Computed values

| Compound | Case | Functional | Remark | Absolute IR intensity A per cell (E-field perpendicular to the surface) [km/mol] |
|---|---|---|---|---|
| a-SiO2 (4.1 OH/nm²) | band of the Hf-Cl stretch of Cl bonded to Hf (mixed with the torsion of OH bonded to Si; one mode per cell) at the reacting site before the step O-H* + O-HfCl3* → (O)2HfCl2* + HCl (earlier: HfCl4 binds at O-H and loses Cl as HCl), 1.5 nm² surface cell | rev-vdW-DF2 | not checked against measurements; one small patch, and a learned potential made the glass; less sure, as it couples to atoms that were held | 19 |
| (110) face of silicon with one hydrogen atom chemisorbed on each outermost atom | band of the rock of CH3 bonded to Si (mixed with the antisymmetric Si-C stretch of CH3 bonded to Si; the 3rd highest in wavenumber of 3 such; 2 modes per cell) at the reacting site after the step Si-H* + SiMe3(NMe2) → Si-SiMe3* + HNMe2, 1.3 nm² surface cell | DFT-PBEsol | not checked against measurements; the product may have lower forms | 0.0 |
| (0001) face of beta-Si3N4 carrying 6.0 NH2 sites and 6.0 NH sites per nm² | band of the Si-N stretch of NH2 bonded to Si (mixed with the motion of the slab's own bonds; 2 modes per cell) at the reacting site before the step N-H* + SiMe2(NMe2)2 → N-SiMe(NMe2)2* + CH4, 1.5 nm² surface cell | r2SCAN+rVV10 | not checked against measurements | 44 |